DFT results

Q: What does r2SCAN give for Ru6Ta2C [Fm-3m, No. 225]?
A: The cell volume per atom is 13.6 Å3/atom.